Calculated properties

| compound | symmetry | system | functional | remark | result |
|---|---|---|---|---|---|
| Sr2ZrPdO6 | Fm-3m, cubic | - | HSE06 | doubtful | conduction-band effective mass 0.39 m_0 |
| MgBe2ZnSe4 | P-42m, tetragonal | - | r2SCAN | - | lowest Γ-point phonon frequency excluding acoustic modes (imaginary reported as negative) 86.27 1/cm |
| Ca2PF | Pmmn, orthorhombic | +3% (001) biaxial strain | HSE06 | - | lowest Γ-point phonon frequency excluding acoustic modes (imaginary reported as negative) 86.96 1/cm |
| BaSnO2 | Pmmn, orthorhombic | - | WC | doubtful | conduction-band effective mass 1.05 m_0 |